Computed values

WSSe, 2D sheet by DFT (LDA) -> electron affinity 4.1 eV
SnGeBi₄Te₈, 2D sheet, +1.5% in-plane uniaxial strain perpendicular to the shortest lattice vector by HSE06@PBE -> electron affinity 4.3 eV
germanium(II) sulfide (GeS), 2D sheet, +1.6% in-plane uniaxial strain perpendicular to the shortest lattice vector by DFT-PBE -> electron affinity 3.3 eV
Sc₂SeTe₂, 2D sheet by HSEsol -> electron affinity 4.4 eV
In2SeS, sheet by DFT (LDA) (remark: doubtful) -> electron affinity 4.5 eV
HgZnCl₄, 2D sheet, +0.75% in-plane uniaxial strain perpendicular to the shortest lattice vector by HSE06@PBE -> electron affinity 4.6 eV
Sn₂Ge₂P₂IBr, 2D sheet, +1.5% equibiaxial in-plane strain by DFT-PBE (remark: doubtful) -> electron affinity 4.3 eV
Al₂InGaTeSe₃, 2D sheet, -2% equibiaxial in-plane strain by PBE0@PBE (remark: doubtful) -> electron affinity 3.3 eV
MoSeTe, 2D sheet by DFT (r2SCAN) (remark: doubtful) -> electron affinity 3.4 eV
AgBr, sheet by DFT-PBEsol -> electron affinity 4.6 eV
BaPbSn2F8, sheet, +3% biaxial strain in its plane by DFT-PBE -> electron affinity 1.7 eV
Sb4SSe5, sheet by DFT (r2SCAN) -> electron affinity 4.7 eV
Bi₄SeS₅, 2D sheet by PBEsol0 (remark: doubtful) -> electron affinity 5.0 eV
BiSb3S3Te3, sheet, +3% biaxial strain in its plane by DFT-PBE (remark: doubtful) -> electron affinity 4.6 eV
HfZrSe₂Te₂, 2D sheet by HSEsol (remark: doubtful: the step to a band edge, which was taken from another method's bands, may not hold here) -> electron affinity 4.8 eV
MgH2O2, sheet by rSCAN -> electron affinity 0.8 eV